DFT results

gas-phase reaction Mo(CO)5 + Si(NH2)(OSiH3)3 → MoH(NHSi(OSiH3)3)(CO)5, second reactant: a molecular model of an amino group on oxide; surface modeled: silicon oxynitride
functional: transition-state theory with Eckart tunneling on PW6B95-D3(BJ)//ωB97X-D3(BJ)
remark: not checked against measurements; the pair has a much lower bound form, so the molecule may stay on the site instead
log10 of the bimolecular rate constant in cm³/(molecule·s) at 100 °C (high-pressure limit): -27.8
log10 of the bimolecular rate constant in cm³/(molecule·s) at 200 °C (high-pressure limit): -25.5
log10 of the bimolecular rate constant in cm³/(molecule·s) at 300 °C (high-pressure limit): -23.9
log10 of the bimolecular rate constant in cm³/(molecule·s) at 400 °C (high-pressure limit): -22.7

MFM capacitor at V = 0 (film: Pca21 Hf₀.₅Zr₀.₅O₂ (001), both electrodes: W (110)), 8 cation planes thick, ordered alloy, bcc W strained to fit the film, abrupt single-domain model, polarization counted from cubic fluorite, with 1/2 O removed and 1/2 F added for each outermost cation at its top interface, polarized toward the top interface
functional: LDA on r2SCAN+rVV10 geometries
remark: not checked against measurements; includes any change in the interface's reconstruction
energy change from the stoichiometric interface (relative to O2 and F2 at 0 K, uncorrected): 0.47 eV per O replaced